crystal	case	functional	remark	ε11^S (static, ⊥ c)	εzz (static, z ∥ c) at constant strain
wurtzite GaN with Sc on 33.3% of the cation sites	stress-free, one quasi-random Ga32Sc16N48 cell	r²SCAN+rVV10	not checked against measurements	10.64	13.15